Simulation summary

| Compound | Space group | System | Method | Remark | Result |
|---|---|---|---|---|---|
| delafossite CuInO2 | No. 166 | Ni_In, 1 in 7 | r²SCAN | - | net spin moment of the cell 1 μB; largest spin moment on one atom 1.589 μB |
| orthorhombic RuB2 | - | P_B, 1 in 16 | HSE | doubtful: it includes the strain energy of another functional's geometry | substitution energy 1.62 eV |
| HfSeTe | No. 6 | P_Se (site 2 of 4), 1 in 8 | r2SCAN+D3(BJ) | - | density of states within about 0.4 eV of the Fermi level 0.193 states/eV per atom |
| SrAu2Al2 | No. 129 | (100) surface plane, 4.4 Å film | WC | doubtful | density of states within about 0.2 eV of the Fermi level 0.523 states/eV per atom |
| V12AlGaN2 | No. 148 | - | GGA-PBEsol | - | volume 12.4 Å³ per atom |
| Ta4NbC4 | No. 87 | - | r2SCAN+SOC | - | calculated band gap 0.00 eV |
| KAuC2 | No. 123 | (110) surface plane, 6.0 Å film | optB88-vdW | - | calculated band gap 2.35 eV |
| Sc3GeTe2 | Fddd | (010) surface, 8.5 Å film | GGA-PBEsol | - | density of states within about 0.2 eV of the Fermi level 0.390 states/eV per atom |
| K3ScTa2O9 | No. 164 | Zr_Ta, 1 in 6 | vdW-DF3-opt2 | - | density of states within about 0.4 eV of the Fermi level 0.643 states/eV per atom |
| SrPb3Ti2O8 | No. 38 | - | PET-OMat-S (machine-learned potential) | - | highest zone-centre vibration of the computed cell 761.2 cm⁻¹ |
| Ag2Al2STe3 | No. 5 | - | MACE-MPA-0 (machine-learned potential) | - | volume 29.1 Å³ per atom |
| VRh | Cmmm | (100) surface, 14.4 Å film | GGA-PBEsol | - | surface energy 3.23 J/m² |
| Ca2MgS3 | No. 164 | - | N12 | - | calculated widest gap near the Fermi level 2.578 eV; calculated gap between filled and empty levels 2.578 eV |
| Ta3Ti2C5 | No. 166 | V_Ta (q = 0) (site 2 of 2), 40-atom cell, from the pure elements | BEEF-vdW | doubtful: it includes the strain energy of another functional's geometry | defect formation energy 3.91 eV |
| BaCu | No. 166 | V_Ba (q = 0), 28-atom cell, Ba-rich | MACE-MPA-0 (machine-learned potential) | - | defect formation energy 1.42 eV |
| ordered Ba0.75Sr0.25Ir | No. 6 | - | r²SCAN | - | energy of formation -0.32 eV per atom |